We ran PBEsol on GePb4S5 (space group I4) (-0.8% biaxial strain in the (001) plane) and found that its optical transition energy (median) is 2.545 eV, its strain energy E_s is 1.729 meV/atom and its mean in-plane normal stress in the tension-positive convention is -1.291 GPa.
We ran LDA on HfNO2Sc (space group I212121) (+2% biaxial strain in the (001) plane, other dimensions held) and found that its orientationally averaged effective hole mass (harmonic average) is 0.958 m_0.